Simulation summary

According to HSE06 ΔSCF, an As atom (bonded to 2 Ga at 2.43 to 2.52 Å and 2 In at 2.64 to 2.66 Å; 4.0 Å from the defect's centre; 4.9 Å into the In0.5Ga0.5As from the interface) at an As vacancy (charge +1; 4.8 Å into the In0.5Ga0.5As from the interface) in a stack of Al₂O₃/cation-terminated In₀.₅Ga₀.₅As(001) (remark: atoms' shifts narrowly missed their lab check; one small model of the interface; the alloy is an ordered stand-in) has a core-level As 3d binding-energy shift (relative to the mean line inside the In0.5Ga0.5As without the defect) of 0.42 eV. According to r²SCAN, Si3Ge (P-4m2) with Ga on 12.5% of the Ge sites (1.5×10²¹ cm⁻³) (ordered alloy, periodic array of neutral dopants, at the undoped r2SCAN lattice) (remark: not checked against measurements) has a change from spin-orbit coupling in the Fermi level's depth in the band (undoped host with as many holes in rigid bands) of 0.037 eV. According to r2SCAN ΔSCF, Na on In's site in bixbyite In2O3 in Ia-3 (charge 0, on the In site with 6 O at 2.13 to 2.23 Å, atom: Na with 6 O at 2.22 to 2.31 Å, part of the defect) (remark: such values missed their lab check, which had only other elements) has a core-level Na 1s binding-energy shift (relative to Na on In's site at charge -2) of 0.64 eV, an initial-state part of the Na 1s shift (relative to Na on In's site at charge -2) of 0.68 eV and a final-state (screening) part of the Na 1s shift (relative to Na on In's site at charge -2) of -0.04 eV. According to r2SCAN on HSE06 geometries, a F–vacancy defect pair (Fᵢ–V_Ge) in diamond-cubic germanium (at the measured lattice, charge -2, spin 1/2, about C1 symmetry, nucleus: Ge with 3 Ge at 2.46 to 2.52 Å and 1 F at 2.60 Å, with the most spin) (remark: probably depends on the cell's size; sensitive to the k-mesh) has a net spin on the atom (in its Voronoi cell) of 0.205 electrons. At the r2SCAN+rVV10 on rescaled r2SCAN geometries level, O trapped at a vacancy in Ti in P63/mmc (O next to 5 Ti, including the vacancy's formation, O taken from H2O with release of H2) (remark: not checked against measurements; a site further from the vacancy may bind it more) shows a solution energy (without zero-point energy) of -1.24 eV and a solution energy (with zero-point energy from r2SCAN) of -1.47 eV. According to ωB97M-V//ωB97X-D3(BJ), the gas-phase dissociative electron attachment e⁻ + SbMe2(iPr) → SbMe(iPr) + CH3⁻ (remark: not checked against measurements) has a thermochemical threshold energy at 0 K of 2.49 eV. At the ωB97M-V/C-PCM//B3LYP-D4 level, Si–O bond cleavage in Si(OH)₃-OSi(OH)₃ (a cluster model of SiO₂) by F⁻ in aqueous solution (3 additional explicit H₂O, etchant at 1 mol L⁻¹, associative reaction path) (remark: this method missed its lab check; the change with temperature is unreliable) shows a log10 of the Eyring rate per bond in s⁻¹ (80 °C, 1 mol/L of etchant) of 4.7. According to LDA, rutile-type TiO₂ ((110) film strained 25% of the way to the lattice of RhO2, space group Cmmm, the ideal rutile cell's axes a ≤ b, single domain at 0 K and fixed strain) (remark: the same calculation in r2SCAN+rVV10 missed its lab check; undoped rutile TiO2 comes out much too soft) has a mean static permittivity of 342, a static permittivity normal to the film of 274, a static permittivity along a of 235, a static permittivity along b of 235 and a static permittivity along c of 560. At the RPBE//rev-vdW-DF2 level, the loss of H from cyclo[CH₂CHCHCHCHCH](a) to yield C₆H₆(a) + H(a) on Mo(321) shows an activation barrier from the adsorbed reactant of 0.30 eV. According to ωB97M-V//ωB97X-D3(BJ), the gas-phase dissociative electron attachment e⁻ + ZnMe(SH) → ZnMe + SH⁻ (remark: not checked against measurements) has a thermochemical threshold energy at 0 K of 1.46 eV. According to r²SCAN, an In atom (bonded to 6 O; 3.89 Å from the defect) at an O vacancy (charge 0; the missing O was bonded to 2 In and 2 Zn; nearest metals Zn at 1.7 Å, In at 2.0 Å, In at 2.1 Å, Zn at 2.4 Å and In at 3.2 Å) in amorphous oxide with a metal composition of In:Ga:Zn = 1:1:2 (remark: such values missed their lab check, which had only other elements; a learned potential made the glass) has a quadrupole coupling C_Q of ¹¹⁵In of 218 MHz and a field-gradient asymmetry η of 0.83. According to optB88-vdW//rev-vdW-DF2, cyclic CH₂CH₂CH₂CH₂CH₂CH₂CH₂CH₂ adsorbed on the Ru(0001) surface (remark: the same calculation in rev-vdW-DF2 missed its lab check) has an adsorption energy (negative if bound) of -0.95 eV and a formation energy (against CH4(g) and H2(g)) of 4.51 eV. At the HSE level, Au on the Hf site in monoclinic hafnium dioxide (charge -2, spin 1/2, about C1 symmetry, nucleus: Hf with 7 O at 1.99 to 2.27 Å, 3.66 Å from the atom with the most spin) (remark: hardly checked against measurements for such a metal; the isotropic part lacks core polarization) shows an isotropic ¹⁷⁷Hf hyperfine coupling a of 8.51 MHz and an axial ¹⁷⁷Hf hyperfine coupling b (A∥ = a + 2b) of 0.74 MHz. At the r2SCAN+rVV10 level, a single silver adatom at an A-type step, with its square microfacet, on Co(0001) (remark: this method missed its lab check on metal adatoms) shows an adsorption energy at the step's foot, from the free atom (negative if bound) of -3.226 eV. According to ωB97X-D3(BJ), gaseous TaF5(OMe2)⁺ (doublet, in loosely held pieces, cation of: (dimethyl ether)pentafluorotantalum) has a shortest Ta-F distance of 1.836 Å and a Ta-O distance of 4.534 Å. At the HSE06 ΔSCF on r2SCAN+rVV10 geometries level, a C atom (bonded to 3 H and C) of intact adsorbed SiMe3(OEt) on amorphous Al2O3 with 7.2 OH per nm² (coverage 0.90 per nm²) (remark: its lab check passed, but had no case like this; one small patch, and a learned potential made the glass; the surface is metastable, as it has a lower form) shows a core-level C 1s binding energy (from the vacuum level of the adsorbate-free surface, calibrated to one measured line) of 290.54 eV. At the harmonic transition-state theory on rev-vdW-DF2 level, the decomposition of surface-bound CH₂CHCC to surface-bound CHCHCC and hydrogen adatom on Cu(111) (remark: this method missed its lab check on barriers) shows a log10 of the forward rate constant in s⁻¹ (200 °C) of 0.5, a log10 of the forward rate constant in s⁻¹ (300 °C) of 2.5, a log10 of the forward rate constant in s⁻¹ (400 °C) of 4.0 and a log10 of the backward rate constant in s⁻¹ (300 °C, per site at unit coverages) of 7.3. At the optB88-vdW//rev-vdW-DF2 level, the reaction iPr-dad* → 2 CH3CH(CH3)NCH* on Ni/Si-terminated NiSi(111) (iPr-dad: 1,4-diisopropyl-1,4-diazabutadiene) (remark: not checked against measurements; the surface itself rearranges) shows a reaction energy (each species adsorbed separately) of -0.09 eV. At the HSE06 on r2SCAN geometries level, an O atom (bonded to 4 In; 3.39 Å from the defect) at interstitial H (charge -1; as a hydroxyl; nearest metals In at 2.6 Å, In at 2.7 Å, In at 2.7 Å, In at 2.8 Å and In at 2.9 Å) in amorphous oxide with a metal composition of In:Ga:Zn = 10:1:1 (remark: such values missed their lab check; a learned potential made the glass; it may ionize in a larger cell; metals trap two of the electrons, and in HSE06 such forms are almost never as stable as charge +1) shows a quadrupole coupling C_Q of ¹⁷O of 3.14 MHz. At the ωB97X-D3(BJ) level, gaseous MoMeCl (name: chloro(methyl)molybdenum) shows a Hirshfeld charge on the Mo atom of 0.47 e, a Hirshfeld charge on the methyl ligand of -0.18 e, a Hirshfeld charge on the Cl atom of -0.28 e, a Hirshfeld spin population on the Mo atom of 3.79, a Hirshfeld spin population on the methyl ligand of 0.08 and a Hirshfeld spin population on the Cl atom of 0.13. At the ωB97X-D3(BJ) level, the gas-phase ligand exchange Pt(MeCp)(CH3)3 + AlCl3 → Pt(MeCp)(CH3)2Cl + Al(CH3)Cl2 shows a Pt-C distance (reacting bond in the first reactant) of 2.05 Å, a Pt-C Mayer bond order (reacting bond in the first reactant) of 0.95, a Hirshfeld charge on the Pt in the first reactant of 0.49 e, a Al-Cl distance (reacting bond in the second reactant) of 2.07 Å, a Al-Cl Mayer bond order (reacting bond in the second reactant) of 1.27 and a Hirshfeld charge on the Al in the second reactant of 0.54 e. At the B2GP-PLYP-D3(BJ)//ωB97X-D3(BJ) level, the gas-phase ion-pair dissociation e⁻ + SiCl₃(NSi₂H₆) → SiCl₂(NSi₂H₆)⁺ + Cl⁻ + e⁻ (remark: not checked against measurements) shows a thermochemical threshold energy at 0 K of 8.03 eV. At the ωB97M-V/C-PCM//B3LYP-D4 level, the oxidation of the Ga–Sb bond in the GaSb cluster model Ga(OH)₂(H₂O)-SbH₂ by Br₂ in aqueous solution (3 further explicit waters, etchant at 1 mol/L) (remark: this method missed its lab check; includes the metal's uptake of water; the metal may hold too few waters) shows a Gibbs energy of the reactant complex relative to the separated reactants (25 °C) of 40.2 kJ/mol and a Gibbs energy of the product complex relative to the separated reactants (25 °C) of -261.1 kJ/mol. According to HSE06 ΔSCF, a Zr atom (bonded to 6 O at 1.98 to 2.39 Å; 3.7 Å into the amorphous Hf0.5Zr0.5O2 from the SiO2/Hf0.5Zr0.5O2 interface nearest the channel's lower face) in a stack of Hf0.5Zr0.5O2/SiO2 on Si(001) (remark: atoms' shifts narrowly missed their lab check; one small model of the interface; a final state kept from drawing electrons into an empty level) has a core-level Zr 3d binding-energy shift (relative to the mean line inside the amorphous Hf0.5Zr0.5O2) of -0.26 eV.